Computed values

TPSS gives Ti2HfSiO8 (Pmmn) (remark: doubtful: it includes the strain energy of another functional's geometry) an E_f of -3.03 eV/atom.
HSE06 hybrid DFT gives Mg2SiGeP2As2 (P1) (P1 order with 58% unlike pairs) an E_f of -0.41 eV/atom.
r2SCAN meta-GGA gives Ni6CuAgAl4 (I4/mmm) an E_f of -0.40 eV/atom.
N12 predicts that Zn2SnAs3 (Cm) (Cm order) (remark: doubtful: it includes the strain energy of another functional's geometry) has an E_f of -0.06 eV/atom.
DFT (PBEsol) gives Ni5VAs (P4/mmm) an E_f of -0.20 eV/atom.
r2SCAN meta-GGA predicts that Hg3STe2 (Imm2) (remark: doubtful) has an E_f of -0.18 eV/atom.
r2SCAN meta-GGA gives V2HfC2 (C2/m) (C2/m order) an E_f of -0.65 eV/atom.
r2SCAN meta-GGA predicts that Ni8AuPdV2 (P-4m2) (remark: doubtful: it includes the strain energy of another functional's geometry) has an E_f of -0.07 eV/atom.